Computed values

compound; symmetry; system; functional; remark; result
Sm3CoSn; Pm-3m; on the lattice of La3CoSn; r2SCAN; doubtful; "density of states within about 0.2 eV of the Fermi level 1.806 states/eV per atom; spin polarisation near the Fermi level 90.02 %; largest spin moment on one atom 5.523 μB"
CoZn; Pm-3m; -; HSE06; -; "density of states within about 0.2 eV of the Fermi level 0.273 states/eV per atom; spin polarisation near the Fermi level -17.16 %"
eta-AuSn4; Ccce; +1.6% biaxial strain in the (010) plane, other dimensions held; r2SCAN+SOC; -; "density of states within about 0.2 eV of the Fermi level 0.432 states/eV per atom; energy relative to the unstrained cell 5.421 meV/atom; mean in-plane stress, positive in tension 1.965 GPa"
VSb2; I4/mcm; -3% biaxial strain in the (110) plane; r2SCAN+D3(BJ); -; "density of states within about 0.2 eV of the Fermi level 0.642 states/eV per atom; energy relative to the unstrained cell 29.80 meV/atom; mean in-plane stress, positive in tension -8.633 GPa"
Sc2CoIn; P4/mmm; -0.5% biaxial strain in the (100) plane; HSE06; -; "density of states within about 0.2 eV of the Fermi level 0.367 states/eV per atom; spin polarisation near the Fermi level -4.60 %; largest spin moment on one atom 1.821 μB; energy relative to the unstrained cell 0.283 meV/atom; mean in-plane stress, positive in tension -0.534 GPa"
Ta2Nb5; R-3m; -; HSE06; -; density of states within about 0.2 eV of the Fermi level 1.144 states/eV per atom
SrPdAs; P63/mmc; -; r2SCAN; -; density of states within about 0.2 eV of the Fermi level 0.646 states/eV per atom
Ti2NbN3; I4/mmm; -; LDA; -; density of states within about 0.2 eV of the Fermi level 0.410 states/eV per atom